Calculated properties

Task: estimate the r2SCAN result for Y12Fe6Bi in Im-3 (remark: metallic, and in good metals electrons carry most of the heat).
Answer: bulk over shear modulus 2.19, longitudinal sound speed 3.91 km/s, transverse sound speed 2.08 km/s, mean sound speed 2.32 km/s, Debye temperature 236 K and minimum lattice thermal conductivity 0.52 W/(m K)

Task: estimate the r2SCAN result for La2AgIn in Fm-3m (remark: metallic, and in good metals electrons carry most of the heat).
Answer: bulk over shear modulus 3.25, longitudinal sound speed 3.17 km/s, transverse sound speed 1.48 km/s, mean sound speed 1.67 km/s, Debye temperature 160 K and minimum lattice thermal conductivity 0.35 W/(m K)

Task: estimate the r2SCAN+rVV10 result for Ca2PtAl in R3m (remark: metallic, and in good metals electrons carry most of the heat).
Answer: bulk over shear modulus 4.14, longitudinal sound speed 3.11 km/s, transverse sound speed 1.33 km/s, mean sound speed 1.50 km/s, Debye temperature 146 K and minimum lattice thermal conductivity 0.34 W/(m K)

Q: What does r2SCAN give for LaNi2PtB in Imma (remark: metallic, and in good metals electrons carry most of the heat)?
A: The bulk over shear modulus is 2.60, the longitudinal sound speed is 4.63 km/s, the transverse sound speed is 2.34 km/s, the mean sound speed is 2.62 km/s, the Debye temperature is 312 K and the minimum lattice thermal conductivity is 0.83 W/(m K).

Task: estimate the r2SCAN result for Ca2Au2In in Immm (remark: metallic, and in good metals electrons carry most of the heat).
Answer: bulk over shear modulus 2.68, longitudinal sound speed 3.34 km/s, transverse sound speed 1.66 km/s, mean sound speed 1.87 km/s, Debye temperature 191 K and minimum lattice thermal conductivity 0.44 W/(m K)

Task: estimate the r2SCAN+rVV10 result for Ba10Bi4O3 in I4/mmm (remark: metallic, and in good metals electrons carry most of the heat).
Answer: bulk over shear modulus 1.90, longitudinal sound speed 3.20 km/s, transverse sound speed 1.78 km/s, mean sound speed 1.99 km/s, Debye temperature 183 K and minimum lattice thermal conductivity 0.36 W/(m K)

Q: What does r2SCAN+U give for MgFeGe2O6 in C2/c?
A: The bulk over shear modulus is 2.07, the longitudinal sound speed is 6.73 km/s, the transverse sound speed is 3.65 km/s, the mean sound speed is 4.07 km/s, the Debye temperature is 542 K and the minimum lattice thermal conductivity is 1.6 W/(m K).

Q: What does r2SCAN give for Hf2Nb3Si4 in P21/c (remark: metallic, and in good metals electrons carry most of the heat)?
A: The bulk over shear modulus is 1.56, the longitudinal sound speed is 6.36 km/s, the transverse sound speed is 3.74 km/s, the mean sound speed is 4.14 km/s, the Debye temperature is 485 K and the minimum lattice thermal conductivity is 1.2 W/(m K).

Q: What does r2SCAN give for La2Ir4SnSb3 in P-4m2 (remark: metallic, and in good metals electrons carry most of the heat)?
A: The bulk over shear modulus is 3.85, the longitudinal sound speed is 4.05 km/s, the transverse sound speed is 1.78 km/s, the mean sound speed is 2.01 km/s, the Debye temperature is 214 K and the minimum lattice thermal conductivity is 0.54 W/(m K).

Task: estimate the r2SCAN result for YCu4Au3O12 in Im-3.
Answer: bulk over shear modulus 2.02, longitudinal sound speed 6.06 km/s, transverse sound speed 3.31 km/s, mean sound speed 3.69 km/s, Debye temperature 505 K and minimum lattice thermal conductivity 1.5 W/(m K)

Q: What does r2SCAN give for V5MoRu2 in I4/mmm (remark: metallic, and in good metals electrons carry most of the heat)?
A: The bulk over shear modulus is 2.31, the longitudinal sound speed is 6.80 km/s, the transverse sound speed is 3.56 km/s, the mean sound speed is 3.99 km/s, the Debye temperature is 499 K and the minimum lattice thermal conductivity is 1.4 W/(m K).

Q: What does r2SCAN give for Ti5TaPt2 in P-4m2 (remark: metallic, and in good metals electrons carry most of the heat)?
A: The bulk over shear modulus is 2.16, the longitudinal sound speed is 5.14 km/s, the transverse sound speed is 2.75 km/s, the mean sound speed is 3.07 km/s, the Debye temperature is 362 K and the minimum lattice thermal conductivity is 0.93 W/(m K).